Within r2SCAN+rVV10, the lead mercury oxide PbHgO2 [#62] is found to have an effective mass of electrons of 1.00 m_0.
Li2TaVO6 [R3] was studied in r2SCAN, an upper bound, where its energy gain from the polar distortion equals 44.6 meV per atom and its ferroelectric switching barrier equals 44.6 meV per atom.
Ca2RuH6 [Fm-3m] was studied in r2SCAN, where its volume per atom equals 10.3 Å^3/atom.
Within r2SCAN, K2PdBr3F [Amm2] is found to have a calculated Eg of 1.27 eV.